{"formula": "orthorhombic Ca₂CuO₃", "sg": "Immm, No. 71", "xc": "SCAN", "E_f [eV/atom]": -2.5}
{"formula": "FeB-type LaSi", "xc": "revPBE+D3", "total magnetic moment per atom [μB per atom]": 0.0}